## Cd(0001)/MoO₂(010) interface
r2SCAN+rVV10 results
film–substrate separation: 2.26 Å

## rhombohedral Bi₄Se₃(0001) with a L10 NbIr(101) overlayer
r2SCAN+rVV10 results
work of separation (WoS): 2.06 J m⁻²
minimum distance across the interface d_min: 2.44 Å
work function difference (NbIr minus Bi₄Se₃): -0.62 eV

## c-BN(110) on top of cubic ScAuSn(110)
r2SCAN+rVV10 with HSE06 band edges results
hole barrier from BN into ScAuSn: -3.37 eV
electron barrier from ScAuSn into BN: 2.27 eV

## P-421c Pd4Se(100) on P41212 MgAs4(101)
r2SCAN+rVV10 results
remark: this method failed a lab check: work of separation
work of separation (WoS): 2.51 J m⁻²

## junction between YScO₃ and LaAl₀.₇₅Sc₀.₂₅O₃, strained to YScO₃ (001)
a dielectric-dependent hybrid + spin-orbit coupling results
hole barrier from YScO₃ into LaAl₀.₇₅Sc₀.₂₅O₃: -0.035 eV
calculated band gap E_g of YScO₃: 6.718 eV
calculated band gap E_g of LaAl₀.₇₅Sc₀.₂₅O₃: 6.029 eV

## orthorhombic MgB₇(001) on top of tetragonal Ba₂CaWO₆(101)
r2SCAN+rVV10 with HSE06 band edges results
hole barrier from MgB₇ into Ba₂CaWO₆: 2.20 eV
electron barrier from Ba₂CaWO₆ into MgB₇: 0.11 eV

## crystalline Ti3TaN4 on amorphous HfSiO4
r2SCAN with HSE06 band edges results
remark: a learned potential made the glass; doubtful
p-SBH: 4.91 eV

## YS on 4H-SiC(000-1)
r2SCAN with HSE06 band edges results
remark: this method failed its lab check
n-SBH: 2.97 eV
p-SBH: 0.17 eV

## Rh(111)/polar orthorhombic hafnia-type ZrO₂(210) interface
r2SCAN+rVV10 results
film–substrate separation: 1.83 Å

## eulytite-type Bi₄Ge₃O₁₂(110) covered by CsCl-type TbZn(110)
r2SCAN+rVV10 with HSE06 band edges results
remark: this method failed a lab check: a barrier's change between two metals on one substrate; 4f levels left out
p-SBH: 3.32 eV

## P63/mmc Ti2AlC(0001) on P-4m2 InGaP2(112) [zincblende (110)]
r2SCAN+rVV10 results
minimum distance across the interface d_min: 2.44 Å
interfacial dipole: 0.37 eV

## amorphous Mg₀.₇Zr₀.₃O₁.₃/GaN interface
dielectric-dependent PBE0 results
remark: a learned potential made the glass
calculated band-gap energy of the gate insulator: 5.958 eV

## orthorhombic InI(010) on top of cubic antiperovskite Ca₃PN(100)
r2SCAN+rVV10 with HSE06 band edges results
hole barrier from InI into Ca₃PN: -0.51 eV
electron barrier from Ca₃PN into InI: -0.72 eV

## cubic CdSe(110) on top of tetragonal InGaSb₂(100) [zincblende (110)], fit 3
r2SCAN+rVV10 results
remark: this method missed its lab check
hole barrier from CdSe into InGaSb₂: -1.37 eV
electron barrier from InGaSb₂ into CdSe: -0.31 eV

## film of Sc₃Mo on amorphous ZrO₂
r2SCAN results
remark: a learned potential made the glass; this method failed a lab check: effective work function on HfO₂
Φ_m,eff: 3.621 eV

## C₄₉-TiSi₂/4H-SiC(0001) Schottky contact
r2SCAN with HSE06 band edges results
remark: this method failed its lab check
n-SBH: 1.02 eV
p-SBH: 2.11 eV